Simulation summary

At the WC level, NbWTi2O8 (Cm) ((001) biaxial strain, ε = +0.5%) shows a calculated band gap of 0.0 eV.
According to GGA-PBEsol, Mn3FeSi4 (R3) has a density of states within about 0.2 eV of the Fermi level of 0.761 states/eV per atom, a spin polarisation near the Fermi level of -42.69 % and a largest spin moment on one atom of 0.808 μB.